Calculated properties

tetragonal CaCu4Si3 (space group P4/mmm) by DFT (r2SCAN) => crystal density 5.19 g/cm3, decomposition energy (negative if stable) 60 meV/atom, crystal binding energy relative to isolated atoms 4.21 eV per atom, DOS at EF 0.33 per eV per atom
Y3In (space group P63/mmc) by r2SCAN+rVV10 => crystal density 5.51 g/cm3, decomposition energy (negative if stable) 19 meV/atom, crystal binding energy relative to isolated atoms 4.28 eV per atom, DOS at EF 0.77 per eV per atom
orthorhombic CsSmCdTe3 (space group Cmcm) by HSE06+D3 => crystal density 6.05 g/cm3, decomposition energy (negative if stable) -15 meV/atom; vs experiment: density = 5.689 g/cm³ (orthorhombic, calculated from X-ray cell)
tetragonal ScHf5Si4 (space group P4/m) by DFT (r2SCAN) => crystal density 9.64 g/cm3, decomposition energy (negative if stable) 26 meV/atom, crystal binding energy relative to isolated atoms 6.26 eV per atom, DOS at EF 0.62 per eV per atom
fergusonite erbium orthoniobate by DFT (r2SCAN) => crystal density 7.48 g/cm3, decomposition energy (negative if stable) -112 meV/atom
Zn8Te7S (space group F-43m) by r2SCAN+rVV10 => crystal density 5.58 g/cm3, decomposition energy (negative if stable) 30 meV/atom, crystal binding energy relative to isolated atoms 2.69 eV per atom
hexagonal zinc telluride (space group P63mc) by r2SCAN+rVV10 => crystal density 5.70 g/cm3, decomposition energy (negative if stable) -363 meV/atom, crystal binding energy relative to isolated atoms 2.63 eV per atom; vs experiment: ZnTe (ZnS type, F-43m): cohesive energy = 2.36 eV per atom (atomization enthalpy at 298 K, thermochemical cycle); ZnTe (zincblende, F-43m): density = 5.64 g/cm³
orthorhombic Ag4SnSe4 (space group Cmcm) by r2SCAN+rVV10 => crystal density 6.35 g/cm3, decomposition energy (negative if stable) 57 meV/atom, crystal binding energy relative to isolated atoms 3.17 eV per atom
monoclinic ScTeSe4 (space group C2/m) by rev-vdW-DF2 => crystal density 5.23 g/cm3, decomposition energy (negative if stable) 103 meV/atom, DOS at EF 0.49 per eV per atom
monoclinic BiAsTe3 (space group P21/m) by r2SCAN+rVV10 => crystal density 6.72 g/cm3, decomposition energy (negative if stable) 54 meV/atom, crystal binding energy relative to isolated atoms 2.68 eV per atom
tetragonal Sc3CoIn2 (space group P4/mmm) by DFT (r2SCAN) => crystal density 5.81 g/cm3, decomposition energy (negative if stable) 1 meV/atom, crystal binding energy relative to isolated atoms 4.10 eV per atom, DOS at EF 0.46 per eV per atom
tetragonal Tb5Zn4Tl (space group P4/mmm) by DFT (r2SCAN) => crystal density 8.93 g/cm3, decomposition energy (negative if stable) 12 meV/atom, DOS at EF 0.81 per eV per atom